Computed values

At the PBEsol on r2SCAN+rVV10 geometries level, a freestanding (111)-oriented ZrO2 thin film 5 cation layers thick, cut from the ferroelectric orthorhombic Pca2_1 phase (P ∥ c, 3 H2O(ads) per face, 46 Å² cell) (remark: not checked against measurements; sensitive to the arrangement of H) shows a vacuum level step across the film (positive-polarization side minus negative-polarization side) of -1.57 eV.
At the r2SCAN+rVV10 level, a freestanding polar orthorhombic (Pmn2_1) HfO2 (011) slab with 5 cation layers (indexed with a = 3.4 Å, b = 5.1 Å, c = 3.8 Å, 1 × (adsorbed F⁻ on the P+ face, F_O on the P− face) per 43 Å² cell) (remark: not checked against measurements; it may have no barrier to the lower form; only metastable) shows a vacuum level step across the film (positive-polarization side minus negative-polarization side) of 0.41 eV.
At the r2SCAN+rVV10 level, a freestanding (111)-oriented Hf0.5Zr0.5O2 thin film 5 cation layers thick, cut from the ferroelectric orthorhombic Pca2_1 phase (polar axis along c, alternating Hf and Zr planes, 2 OH⁻ adsorbed on the positive surface and 2 H⁺ on the negative surface per 45 Å² cell) (remark: not checked against measurements; it may have no barrier to the lower form; sensitive to the arrangement of H; only metastable) shows a vacuum level step across the film (positive-polarization side minus negative-polarization side) of 0.28 eV and an ionization potential change ΔI compared with the bare slab (bulk valence band top to vacuum level, both faces averaged) of -1.69 eV.